First-principles data

ZnPdO2 in P42/mmc, #131 was studied in r2SCAN meta-GGA, where its cell volume per atom equals 12.3 Å3/atom.